First-principles data

At the r2SCAN meta-GGA level, Al7Ga2P3As6 (Cm) (remark: doubtful: it includes the strain energy of another functional's geometry) shows an energy of mixing from Ga3PAs2 and Al3PAs2 in the P3m1 structure of 4.393 meV/atom.